Computed values

Within GGA-PBEsol, Ruddlesden–Popper Sr3Ti2O7 is found to have a mean electron effective mass of 0.58 m_e.
Experimentally, unstrained Fe0.5Ni0.5 (alloy, Fm-3m) has a saturation moment per atom of 1.56 μB (single crystal, 300 K, disordered, volume magnetization). FeNi (Pm-3m) (on the lattice of FePd) was studied in WC, where its net magnetic moment equals 1.88 μB/atom.
rhombohedral HfZr2NbN4 (#160) was studied in MACE-MPA-0 (machine-learned potential), where its formation energy equals -1.58 eV/atom.
Within GGA-PBE, cubic ordered Sc0.25Al0.75N (#221) (at 8 GPa) is found to have a lowest optical phonon at the zone centre (negative if imaginary) of 259.4 cm⁻¹, a mean electronic relative permittivity of 6.507, a long-wavelength refractive index (mean over directions) of 2.551 and a birefringence (extraordinary less ordinary index) of 0.000.